{"formula": "Y7ScO12", "sg": "#148", "xc": "DFT-HSE06", "magnetic moment [μB per atom]": 0.0}
{"formula": "MgZnIn4Ge2N8", "sg": "#1", "xc": "r²SCANh", "magnetic moment [μB per atom]": 0.0}
{"formula": "Cs6Ni5O9(O2)", "sg": "#2", "xc": "r²SCAN+U", "remark": "the magnetic order is undecided", "magnetic moment [μB per atom]": 0.2}
{"formula": "Au2Si", "sg": "#225", "xc": "DFT-PBEsol", "magnetic moment [μB per atom]": 0.0}
{"formula": "Ca2LaBiTe2", "sg": "P-3m1", "xc": "rev-vdW-DF2", "magnetic moment [μB per atom]": 0.0}
{"formula": "CoAl(BO3)2", "sg": "#14", "xc": "DFT-r2SCAN", "magnetic moment [μB per atom]": 0.0}
{"formula": "NaBi3S4", "sg": "#12", "xc": "r²SCAN+rVV10", "magnetic moment [μB per atom]": 0.0}
{"formula": "Li2Cu3Ag", "sg": "#166", "xc": "DFT-r2SCAN", "magnetic moment [μB per atom]": 0.0}